[DFT (LDA)] (0 0 1)-oriented As1 Sc1 Se1 surface in Pnma, #62, film thickness 13.6 Å (remark: doubtful: it includes the strain energy of another functional's geometry): γ_surf = 0.9 J/m2
[PET-MAD-S 1.6 (machine-learned potential)] (0 0 1)-oriented Hf3 N4 surface in C2/m, #12, film thickness 5.4 Å: γ_surf = 1.6 J/m2
[DFT-PBEsol] (1 0 0)-oriented As1 S1 U1 surface in P4/nmm, #129, film thickness 7.6 Å: γ_surf = 1.3 J/m2
[DFT-PBEsol] (1 1 0)-oriented Au1 Ga1 surface in Pnma, #62, film thickness 9.3 Å: γ_surf = 0.9 J/m2
[DFT-PBEsol] (1 1 0)-oriented Be1 Se2 Zn1 surface in Pmn21, #31, film thickness 10.2 Å: γ_surf = 0.9 J/m2
[hybrid DFT (HSE06)] (1 0 1)-oriented Mg1 Zr1 surface in P4/nmm, #129, film thickness 8.7 Å (remark: doubtful: it includes the strain energy of another functional's geometry): γ_surf = 1.4 J/m2
[PET-OMAD-S (machine-learned potential)] (0 1 0)-oriented Ni8 Si2 Zn1 surface in Immm, #71, film thickness 9.3 Å: γ_surf = 2.3 J/m2
[hybrid DFT (HSE06)] CaLa4Ag5 in P4/mmm, (110) surface, 7.8 Å film (remark: doubtful: it includes the strain energy of another functional's geometry): γ_surf = 0.8 J/m2
[DFT-PBEsol] WN2 in P6422, (10-11) surface, 11.9 Å film: γ_surf = 1.7 J/m2
[HSEsol] (0 1 0)-oriented Ag2 S6 Sc2 Sn1 surface in C2/m, #12, film thickness 5.6 Å (remark: doubtful: it includes the strain energy of another functional's geometry): γ_surf = 1.0 J/m2
[DFT (LDA)] (1 1 0)-oriented Sc1 Zn2 Zr1 surface in Fm-3m, #225, film thickness 11.6 Å (remark: doubtful: it includes the strain energy of another functional's geometry): γ_surf = 1.7 J/m2
[DFT-PBEsol] Mg4YPt5 in P4/mmm, (110) surface, 9.4 Å film: γ_surf = 1.2 J/m2
[HISS+SOC] (1 0 0)-oriented H1 K1 Pd1 surface in Cmcm, #63, film thickness 8.2 Å (remark: doubtful: it includes the strain energy of another functional's geometry): γ_surf = 0.3 J/m2
[SG4] (0 0 1)-oriented Ag8 Al1 surface in I4/mmm, #139, film thickness 4.1 Å (remark: doubtful: it includes the strain energy of another functional's geometry): γ_surf = 1.2 J/m2
[MACE-MPA-0 (machine-learned potential)] (1 0 1)-oriented Al1 Co5 Ga4 surface in P4/mmm, #123, film thickness 11.1 Å: γ_surf = 2.3 J/m2
[HISS] (1 0 0)-oriented Ge1 Si5 V1 W2 surface in Fmm2, #42, film thickness 9.0 Å (remark: doubtful: it includes the strain energy of another functional's geometry): γ_surf = 2.6 J/m2